Simulation summary

| Compound | Space group | Functional | Density [g/cm³] | Energy above competing phases [meV/atom] | Cohesive energy [eV/atom] | States at Fermi level [per eV per atom] |
|---|---|---|---|---|---|---|
| V2Mn2Fe2Si5 | Ibam | r²SCAN | 5.86 | 15 | 4.81 | 0.56 |